According to HSE06+D3, BrGa2SbSe [Cmc21] has a theoretical minimum vertical gap between the valence and conduction bands of 1.30 eV and a ρ_calc of 5.05 g/cc. At the r²SCAN+rVV10 level, Sr2AuBi [I4/mmm] shows a ρ_calc of 7.73 g/cc, a cohesive energy of the solid of 3.50 eV atom⁻¹ and a total density of states (TDOS) at EF of 0.02 per eV per atom. At the HSE level, Ag3K3Sb2 [R-3m] shows a theoretical energy band gap of 1.66 eV. According to optB86b-vdW, ordered Sn0.5Ge0.5F2 [C2] has a ρ_calc of 4.46 g/cc and an E_hull (compound itself excluded from the hull) of 13 meV per atom. At the r²SCAN, for the best-conducting or the mean polarisation level, Au4Li5Mg7 [P-43m] shows an energy of the first plasmon for the polarisation of highest conductivity or averaged over polarisations of 2.79 eV. According to rev-vdW-DF2, PbSe2 [I4/mcm] has a net spin moment of 0.00 μB per atom. At the r²SCAN level, CdTeY [P4/nmm] shows a ρ_calc of 6.56 g/cc, an E_hull (compound itself excluded from the hull) of 143 meV per atom, a cohesive energy of the solid of 3.43 eV atom⁻¹ and a total density of states (TDOS) at EF of 0.57 per eV per atom. At the HSE level, KHCO3 [P1] shows a theoretical energy band gap of 6.89 eV. According to r²SCAN, Hf2MgS3 [R3m] has an enthalpy of formation of -1.60 eV atom⁻¹. At the r²SCAN level, CdP4Zr5 [P-3m1] shows an enthalpy of formation of -1.21 eV atom⁻¹. According to r²SCAN, BiSbTh [I4/mmm] has an enthalpy of formation of -0.80 eV atom⁻¹. According to r²SCAN, Cs4LuSc3O8 [P63/mmc] has a net spin moment of 0.00 μB per atom.